Ge1 Ni2 Si3 Ti2 (Pm) was studied in PET-OMat-S (machine-learned potential), where its volume per atom equals 14.1 A^3/atom.